Calculated properties

When a neutral missing Ge atom (v_Ge) in Mg4Ag3Ge [R-3m] (cell size N_atoms = 32) is calculated with r2SCAN meta-GGA, the D(E) averaged from about 0.4 eV below to about 0.4 eV above E_F is 0.292 states/eV per atom.
When the (100) surface of YRu2Ge2 [I4/mmm] (4.2 Å film) is calculated with DFT (PBEsol), the D(E) averaged from about 0.2 eV below to about 0.2 eV above E_F is 1.052 states/eV per atom.
We ran r2SCAN meta-GGA on the iron monoaluminide(001) surface [Imma] (8.2 Å slab) and found that its net spin moment is 1.2 Bohr magnetons per atom.
We ran PET-OMat-S (machine-learned potential) on YSc2Al [P4mm] and found that its elastic stiffness constant C44 is 51.01 GPa, its Poisson's ratio (Voigt–Reuss–Hill average) is 0.274, its longitudinal sound speed in the polycrystalline material is 5.209 km s⁻¹, its polycrystalline transverse sound velocity is 2.907 km s⁻¹ and its θ_D from elastic constants is 332.9 K.
We ran HSE06 hybrid DFT on ordered Cs0.75Rb0.25Se3 [P1] and found that its average nearest-neighbor distance around Rb (CN = 11) is 3.837 Å.
When Cu substituting for Ag in Ag4Zn [C2/m] (1 in 24) is calculated with WC, the D(E) averaged from about 0.4 eV below to about 0.4 eV above E_F is 0.270 states/eV per atom.
When a neutral missing Se atom (v_Se) (next to 4 Ni) in PdNi5Se8 [I-4m2] (cell size N_atoms = 28) is calculated with OFR2, the D(E) averaged from about 0.4 eV below to about 0.4 eV above E_F is 0.580 states/eV per atom.
When Se substituting for O (Se_O) (4-fold site) in T′-lanthanum copper oxide [I4/mmm] (1 of 20 replaced) is calculated with r2SCAN meta-GGA, the unit-cell edge length a is 4.050 Å, the length of lattice vector c is 12.76 Å, the mean dopant-site bond length (CN = 4) is 2.743 Å and the lattice volume change on a per-atom basis is 4.099 %.
When the Tl2MnSnCl6(11-20) surface [R-3] (3.7 Å slab) is calculated with PBEsol+SOC (remark: not the ground state), the electron affinity is 4.2 eV.
We ran rMS-RPBEl on rock-salt ThC [Fm-3m] and found that its theoretical band gap is 0.0 eV. Experiment gives it a band gap of 0 eV (a metal, no gap).
When ScHf2Zn9 [C2/m] is calculated with DFT (PBEsol) (remark: without LO-TO splitting), the top zone-centre optical mode is 284 cm^-1.
We ran MACE-MPA-0 (machine-learned potential) on WMoSiGe3 [Cm] and found that its polycrystalline shear modulus in the Voigt-Reuss-Hill approximation is 137.1 GPa, its E_VRH is 328.0 GPa, its Poisson's ratio (Voigt–Reuss–Hill average) is 0.196, its longitudinal sound speed in the polycrystalline material is 6.114 km s⁻¹, its polycrystalline transverse sound velocity is 3.760 km s⁻¹ and its θ_D from elastic constants is 500.9 K.